SnPtS4 [P2/m], sheet, 1 layer
functional: LDA (VWN)
calculated energy gap: 1.10 eV

ordered Cd₀.₅Zn₀.₅O [P3m1], point defect Cu_Zn, (0001) biaxial strain ε_∥ = -0.75% (ordered-cell indexing), 1 of 9 sublattice sites
functional: DFT-PBEsol
length of lattice vector a: 3.354 Å
lattice parameter c: 5.664 Å
⟨d⟩ from the doped site to its 4 NNs: 1.994 Å
per-atom volume change ΔV/V_0: -0.243 %

CoMnP₂, thin film exposing the (010) face, thickness t ≈ 10 Å (ordered-cell indices), Sb substitution at the outermost P sites
functional: DFT-PBEsol
calculated energy gap: 0.00 eV

ordered MoS₁.₇₅Se₀.₂₅ [P3m1]
functional: HSEsol
calculated largest eigenvalue gap in the neighborhood of the Fermi level: 1.119 eV
calculated HOMO-LUMO gap: 1.119 eV

scheelite-type PbWO₄ [I4₁/a]
functional: HSE06@PBE
calculated smallest direct gap: 4.527 eV
experiment: band gap 3.9 eV (scheelite)

Na₃BN₂ [P2₁/c], point defect Si_B, on 1 of 4 sublattice sites
functional: DFT-PBE
calculated largest eigenvalue gap in the neighborhood of the Fermi level: 0.682 eV
calculated HOMO-LUMO gap: 0.000 eV

CsRbNiF₆ [F-43m, no. 216], potassium on the rubidium site, 1 of 4 replaced
functional: DFT-PBE
remark: doubtful: it includes the strain energy of another functional's geometry
substitution energy E_sub: 0.13 eV

Cu₄SO₃, freestanding sheet
functional: DFT-PBEsol
remark: doubtful: the cell and its end members may not have kept one structure
alloy formation energy referenced to the corresponding CuO and CuS sheets: 67.38 meV atom⁻¹

ZnO [I4/mmm], point defect V_Zn×, -0.8% biaxial strain in the (001) plane, 32-atom supercell
functional: PW91
remark: doubtful: the moment doesn't fit the electron count, so bands are partly filled on this k-mesh
M_tot per cell: 1.877 μB
maximum local spin moment: 0.131 μB

(0001) PbTi₃ surface [P6₃/mmc], slab thickness = 9.4 Å
functional: EAM (force field)
specific surface energy: 0.85 J/m²

ordered Bi₂Se₀.₅Te₂.₅ [Pm], freestanding sheet, 1L
functional: PBE0@PBE
remark: doubtful
CBM depth below vacuum: 4.07 eV

In₃P₂As [P3m1]
functional: PET-OMat-S (machine-learned potential)
atomic volume: 27.5 Å³ per atom

WReO₆ [P4/mmm], point defect V_W×, pure-element reservoirs, 32-atom supercell
functional: PET-OMAD-S (machine-learned potential)
ΔE_f: 14.90 eV

(100) orthorhombic NiGe surface [Pnma], slab thickness = 10.7 Å
functional: DFT-PBEsol
workfunction: 4.73 eV

ordered W₀.₅Mo₀.₅Si₂ [C2/m], point defect Mo_W×, supercell size: 36 atoms
functional: DFT-PBEsol
average outward displacement of the defect's nearest neighbors: -0.003 Å
displacement d_max of the most displaced host atom: 0.005 Å

(110) RuNiGe₂ surface [P4/mmm], slab thickness = 6.4 Å
functional: DFT-r2SCAN
density of electronic states g(E) within roughly 0.2 eV on either side of the Fermi level: 0.567 states/eV per atom

AlPS₂Se₂ [P4̄], point defect Pᵢ×, supercell size: 24 atoms
functional: PBE+D3(BJ)
calculated largest eigenvalue gap in the neighborhood of the Fermi level: 1.069 eV
calculated HOMO-LUMO gap: 0.000 eV

Pb4FeRuTa2O12 [I4/mmm]
functional: PET-OMat-S (machine-learned potential)
remark: doubtful: the cell and its end members may not have kept one structure
energy of mixing ΔE_mix (reference states: Pb₂FeTaO₆ and Pb₂RuTaO₆, both in space group P4/mmm): -7.447 meV atom⁻¹

CsKSe [F-43m], (110) surface, 5.7 Å film
functional: AM05
valence band maximum below the vacuum level: 3.07 eV

tellurantimony (Sb₂Te₃), freestanding sheet, 1L
functional: PBE+D3(BJ)
cleavage energy: 0.47 J/m²

Ni₃Al₄ [C2/m]
functional: DFT-PBE
atomic volume: 14.5 Å³ per atom

ordered In₀.₅Ga₀.₅S₀.₅Se₀.₅, point defect Pb_In in a sheet, on 1 of 9 sublattice sites
functional: DFT-HSE06
remark: doubtful
valence band maximum below the vacuum level: 5.19 eV

CdHfO₃ [R3c]
functional: DFT-PBE
calculated energy gap: 2.58 eV

(100) ordered Ta₀.₅Nb₀.₅N surface [Imm2], slab thickness = 8.9 Å
functional: DFT-PBE
workfunction: 4.27 eV